First-principles data

Task: estimate the LAK + Landauer transport result for Cu solute at the fcc Rh Σ5 (001) twist boundary (substitutional (Rh replaced), solute loading 2.77 atoms per nm²) (remark: the same calculation in r2SCAN missed its lab check on pure metals' clean boundaries; may not be converged).
Answer: specific resistance added to the clean boundary's 0.056 fΩ m², specific resistance 0.431 fΩ m², mean electron reflection probability 50.8 % and Landauer conductance per area 1.179 ×10¹⁵ S/m²

Q: What does PBEsol + Landauer transport give for N at the Σ5 (001) twist grain boundary in fcc Cu (interstitial, 3.13 solute atoms per nm²) (remark: the same calculation in r2SCAN missed its lab check on pure metals' clean boundaries; may not be converged)?
A: The specific resistance added to the clean boundary's is 0.433 fΩ m², the specific resistance is 0.593 fΩ m², the mean electron reflection probability is 39.7 % and the Landauer conductance per area is 0.6690 ×10¹⁵ S/m².

Task: estimate the LAK + Landauer transport result for S substituting for Ti at the (011) twin boundary in C54 TiSi2 (3.53 solute atoms per nm², with a the shortest axis and c the longest) (remark: the same calculation in r2SCAN missed its lab check on pure metals' clean boundaries; may not be converged).
Answer: specific resistance added to the clean boundary's 1.19 fΩ m², specific resistance 2.01 fΩ m², mean electron reflection probability 55.3 % and Landauer conductance per area 0.2753 ×10¹⁵ S/m²

Q: What does LAK + Landauer transport give for Mo at the Σ5 (310)[001] symmetric tilt grain boundary in fcc Ir (substituting for Ir, 4.28 solute atoms per nm²) (remark: the same calculation in r2SCAN missed its lab check on pure metals' clean boundaries; may not be converged)?
A: The specific resistance added to the clean boundary's is 0.177 fΩ m², the specific resistance is 0.997 fΩ m², the mean electron reflection probability is 66.8 % and the Landauer conductance per area is 0.6699 ×10¹⁵ S/m².